crystal & symmetry & method & total magnetic moment per atom [μB per atom] \\
\hline
BrCs$_2$I & R-3m, no. 166 & r2SCAN & 0.00 \\
potassium gallium fluoride (KGaF$_4$) & I-42m, no. 121 & r²SCAN+rVV10 & 0.00 \\
Co2NiGe2 & P-6m2 & r2SCAN & 0.00 \\
La-Ti-Bi compound La$_3$TiBi$_5$ & P6$_3$/mcm, no. 193 & r2SCAN & 0.00 \\
PbSnF4 & P3121 & PBE & 0.00 \\
silver iron sulfide (Ag$_2$Fe$_4$S$_7$) & C2, no. 5 & r2SCAN & 0.00 \\
Rb2Zr4O9 & R-3m & r2SCAN & 0.00 \\
AsNa$_3$S$_4$ & I-43m, no. 217 & r2SCAN & 0.00 \\